Computed values

NaSnSi<sub>3</sub>P<sub>4</sub> (C2/m, no. 12) / r²SCAN+rVV10 / ρ<sub>calc</sub> 2.91 g cm⁻³ / atomization energy per atom 3.96 eV atom⁻¹
KBa<sub>3</sub>SrSiS<sub>4</sub> (I-4, no. 82) / DFT (r2SCAN) / ρ<sub>calc</sub> 3.50 g cm⁻³ / atomization energy per atom 4.42 eV atom⁻¹
Sr2InO3Cl (P4/nmm) / r²SCAN+rVV10 / ρ<sub>calc</sub> 5.15 g cm⁻³ / atomization energy per atom 4.99 eV atom⁻¹
Ta36AuSi17C18 (P-6m2) / DFT (r2SCAN) / ρ<sub>calc</sub> 12.42 g cm⁻³ / formation energy ΔE<sub>cp</sub> relative to the most competing phases 108 meV atom⁻¹ / atomization energy per atom 7.56 eV atom⁻¹ / electronic density of states at the Fermi level N(E<sub>F</sub>) 0.26 per eV per atom
MgS<sub>2</sub>O<sub>7</sub> (Cc, no. 9), spin-paired calculation / DFT (r2SCAN) / ρ<sub>calc</sub> 2.59 g cm⁻³ / atomization energy per atom 4.53 eV atom⁻¹
CsCaSb (P4/nmm, no. 129) / r²SCAN+rVV10 / ρ<sub>calc</sub> 3.83 g cm⁻³ / formation energy ΔE<sub>cp</sub> relative to the most competing phases -97 meV atom⁻¹ / atomization energy per atom 2.96 eV atom⁻¹
Cs<sub>2</sub>Ni<sub>33</sub>Ge<sub>15</sub> (P-3m1, no. 164) / r²SCAN+rVV10 / ρ<sub>calc</sub> 8.25 g cm⁻³ / formation energy ΔE<sub>cp</sub> relative to the most competing phases 34 meV atom⁻¹ / atomization energy per atom 4.73 eV atom⁻¹ / electronic density of states at the Fermi level N(E<sub>F</sub>) 0.50 per eV per atom
double perovskite Ca<sub>2</sub>MgIrO<sub>6</sub> / DFT (r2SCAN) / ρ<sub>calc</sub> 5.70 g cm⁻³ / formation energy ΔE<sub>cp</sub> relative to the most competing phases -42 meV atom⁻¹ / atomization energy per atom 5.31 eV atom⁻¹
KIn3Ta3WO12 (R-3m) / DFT (r2SCAN) / ρ<sub>calc</sub> 7.35 g cm⁻³ / formation energy ΔE<sub>cp</sub> relative to the most competing phases 75 meV atom⁻¹ / atomization energy per atom 6.10 eV atom⁻¹ / electronic density of states at the Fermi level N(E<sub>F</sub>) 0.15 per eV per atom
Pt<sub>4</sub>ZnGa<sub>4</sub>Si<sub>3</sub> (P-43m, no. 215) / DFT (r2SCAN) / ρ<sub>calc</sub> 10.03 g cm⁻³ / formation energy ΔE<sub>cp</sub> relative to the most competing phases 26 meV atom⁻¹ / atomization energy per atom 4.66 eV atom⁻¹ / electronic density of states at the Fermi level N(E<sub>F</sub>) 0.36 per eV per atom
Sc<sub>3</sub>In(AsO<sub>4</sub>)<sub>4</sub> (P-4m2, no. 115) / DFT (r2SCAN) / ρ<sub>calc</sub> 4.78 g cm⁻³ / formation energy ΔE<sub>cp</sub> relative to the most competing phases 8 meV atom⁻¹ / atomization energy per atom 5.22 eV atom⁻¹
MgPt<sub>2</sub>Sn<sub>3</sub> (Pn-3m, no. 224) / DFT (r2SCAN) / ρ<sub>calc</sub> 9.95 g cm⁻³ / formation energy ΔE<sub>cp</sub> relative to the most competing phases -34 meV atom⁻¹ / atomization energy per atom 4.46 eV atom⁻¹ / electronic density of states at the Fermi level N(E<sub>F</sub>) 0.26 per eV per atom
YbBe11Se12 (P31m) / hybrid DFT (HSE06) / ρ<sub>calc</sub> 3.51 g cm⁻³ / formation energy ΔE<sub>cp</sub> relative to the most competing phases 291 meV atom⁻¹
Eu<sub>2</sub>CBi (Cc, no. 9) / r²SCAN+rVV10 / ρ<sub>calc</sub> 8.16 g cm⁻³ / formation energy ΔE<sub>cp</sub> relative to the most competing phases 70 meV atom⁻¹ / atomization energy per atom 4.48 eV atom⁻¹ / electronic density of states at the Fermi level N(E<sub>F</sub>) 0.18 per eV per atom
MgV<sub>2</sub>O<sub>6</sub> (P-1, no. 2) / r²SCAN+U / ρ<sub>calc</sub> 2.30 g cm⁻³ / formation energy ΔE<sub>cp</sub> relative to the most competing phases 69 meV atom⁻¹
Mg<sub>25</sub>Al<sub>2</sub>O<sub>28</sub> (C2/m, no. 12) / DFT (r2SCAN) / ρ<sub>calc</sub> 3.60 g cm⁻³ / formation energy ΔE<sub>cp</sub> relative to the most competing phases 47 meV atom⁻¹ / atomization energy per atom 5.32 eV atom⁻¹